First-principles data

According to PBEsol on HSE06 geometries, a substitutional Cr impurity at the In site in cubic indium(III) oxide (charge +2, spin 1/2, on the In site with 6 O at a mean 2.19 Å, about C2 symmetry, nucleus: In with 6 O at 2.16 to 2.33 Å, 3.73 Å from the atom with the most spin, mean of 2 alike) (remark: the isotropic part lacks core polarization) has an isotropic ¹¹⁵In hyperfine coupling a of 14.7 MHz and an axial ¹¹⁵In hyperfine coupling b (A∥ = a + 2b) of 0.87 MHz.